formula	symmetry	system	method	remark	result
monoclinic hafnium oxide	-	Si<sub>Hf</sub>–Sn<sub>Hf</sub> center, charge -2, C1 symmetry, local vibrational mode: the 3rd highest of 3	r2SCAN meta-GGA	the structure may be metastable in r2SCAN; may lie within the host's longitudinal optical band	share of the mode's kinetic energy (on an O 1.67 Å from the defect's Si) 0.36; share of the mode's kinetic energy (on the defect's Si) 0.25; share of the mode's kinetic energy (on an O 1.65 Å from the defect's Si) 0.16
3C-silicon carbide	F-43m	Al<sub>Si</sub>–B<sub>Si</sub> center, 3C polytype, charge 0, Cs symmetry, local vibrational mode: the only one, mostly of atoms other than the defect's B, in a phonon gap	r2SCAN meta-GGA	-	share of the mode's kinetic energy (on a C 1.67 Å from the defect's B, the higher in share of 2 such) 0.36; share of the mode's kinetic energy (on a C 1.67 Å from the defect's B, the lower in share of 2 such) 0.26; share of the mode's kinetic energy (on the defect's B) 0.08
α-quartz silica	-	F<sub>O</sub>–V<sub>Si</sub> center, charge +1, C1 symmetry, local vibrational mode: the 2nd highest of 2 found about its light atoms, mainly a stretch of Si-F, in a phonon gap	r2SCAN meta-GGA	further local modes may be missing	share of the mode's kinetic energy (on the defect's F) 0.46; share of the mode's kinetic energy (on a Si 1.57 Å from the defect's F) 0.42; share of the mode's kinetic energy (on an O 1.42 Å from the defect's O) 0.02; angle of the motion from the c axis (for the defect's F) 73 degrees
sapphire (alumina)	-	Cl<sub>O</sub>–H<sub>i</sub> center, charge +2, C1 symmetry, local vibrational mode: the 2nd highest of 3, a bend or wag of H across its bond to O	r2SCAN meta-GGA	-	share of the mode's kinetic energy (on the defect's H) 0.94; share of the mode's kinetic energy (on an O 0.99 Å from the defect's H) 0.04; angle of the motion from the c axis (for the defect's H) 57 degrees
diamond cubic silicon	Fd-3m	N<sub>Si</sub>–N<sub>Si</sub> center, charge 0, D3d symmetry, local vibrational mode: the highest of 2, shared by the defect's N and N, 2-fold degenerate	r2SCAN meta-GGA	-	share of the mode's kinetic energy (on a Si 1.83 Å from the defect's N, the 5th highest in share of 6 such) 0.03; share of the mode's kinetic energy (on a Si 1.83 Å from the defect's N, the 6th highest in share of 6 such) 0.03
IGZO	P2/m	Si<sub>Ga</sub>–V<sub>O</sub> center, Ga and Zn ordered in rows, charge +1, C1 but nearly Cs symmetry, local vibrational mode: the 2nd highest of 4, mainly a stretch of O-Si	r2SCAN meta-GGA	-	share of the mode's kinetic energy (on an O 1.64 Å from the defect's Si) 0.57; share of the mode's kinetic energy (on the defect's Si) 0.33; share of the mode's kinetic energy (on an O 1.63 Å from the defect's Si) 0.04; share of the mode's kinetic energy (on an O 1.65 Å from the defect's Si) 0.02
β-Ga2O3	C2/m	interstitial H next to interstitial O, charge +1, at a 3-fold site of O, C1 symmetry, local vibrational mode: the 4th highest of 4, a bend or wag of H across its bond to O	r2SCAN meta-GGA	-	share of the mode's kinetic energy (on the defect's H) 0.83; share of the mode's kinetic energy (on an O 1.01 Å from the defect's H) 0.10; share of the mode's kinetic energy (on the defect's O) 0.02
zircon-type hafnium silicate	-	N<sub>O</sub> defect, charge -1, Cs symmetry, local vibrational mode: the 2nd highest of 2, in a phonon gap	r2SCAN meta-GGA	may lie within the host's longitudinal optical band	share of the mode's kinetic energy (on the defect's N) 0.28; share of the mode's kinetic energy (on a Si 1.65 Å from the defect's N) 0.18; angle of the motion from the c axis (for the defect's N) 46 degrees
wurtzite gallium nitride	-	N<sub>i</sub> defect, charge +2, C1 but nearly Cs symmetry, local vibrational mode: the 2nd highest of 3, mostly of atoms other than the defect's N, in a phonon gap	r2SCAN meta-GGA	-	share of the mode's kinetic energy (on an N 1.19 Å from the defect's N) 0.77
HfZrO4	Pc	N on O's site next to N on O's site, polar orthorhombic phase, Hf and Zr in alternate (001) planes, charge +4, at a 4-fold site of O, C1 symmetry, local vibrational mode: the only one, mainly a stretch of N-N	r2SCAN meta-GGA	-	share of the mode's kinetic energy (on one of the defect's two N) 0.51; share of the mode's kinetic energy (on the other of the defect's two N) 0.49
beta-silicon nitride	-	B<sub>Si</sub> defect, charge -1, Cs symmetry, local vibrational mode: the 3rd highest of 3, mostly of atoms other than the defect's B, in a phonon gap	r2SCAN meta-GGA	may lie within the host's longitudinal optical band	share of the mode's kinetic energy (on an N 1.63 Å from the defect's B, the higher in share of 2 such) 0.28; share of the mode's kinetic energy (on an N 1.63 Å from the defect's B, the lower in share of 2 such) 0.26; share of the mode's kinetic energy (on a nearby Si, the highest in share of 3 such) 0.12; share of the mode's kinetic energy (on a nearby Si, the 2nd highest in share of 3 such) 0.05; share of the mode's kinetic energy (on a nearby Si, the 3rd highest in share of 3 such) 0.05
2H-tungsten diselenide	-	N<sub>Se</sub>–Ta<sub>W</sub> center, 2H polytype, at the measured lattice, charge -1, Cs symmetry, local vibrational mode: the highest of 4	r2SCAN meta-GGA	-	share of the mode's kinetic energy (on the defect's N) 0.97; angle of the motion from the c axis (for the defect's N) 81 degrees
bixbyite indium oxide	-	N<sub>O</sub>–V<sub>In</sub> center, charge +4, C1 symmetry, local vibrational mode: the 5th highest of 6 found about its light atoms, mostly of atoms other than the defect's N	r2SCAN meta-GGA	further local modes may be missing	share of the mode's kinetic energy (on an O 1.30 Å from the defect's N) 0.48; share of the mode's kinetic energy (on an O 1.23 Å from the defect's N) 0.24; share of the mode's kinetic energy (on an O 1.24 Å from the defect's N) 0.20; share of the mode's kinetic energy (on the defect's N) 0.08